Simulation summary

DFT (r2SCAN) run on monoclinic PdNb2Te5Se (Cm) (remark: doubtful: it includes the strain energy of another functional's geometry) finished: enthalpy of mixing ΔH_mix from the C2/m end members PdNb2Se6 and PdNb2Te6 = 5.205 meV/atom